Calculated properties

When Ge on S's site in zinc-blende ZnS in F-43m is calculated with HSE06 (remark: this charge state isn't settled), the nearest-neighbour Ge–Zn distance, charge state -1 is 2.32 Å, the magnitude of the Ge displacement from its lattice site for defect charge -1 is 0.11 Å, the nearest-neighbour Ge–Zn distance, charge state -2 is 2.30 Å and the magnitude of the Ge displacement from its lattice site for defect charge -2 is 0.05 Å.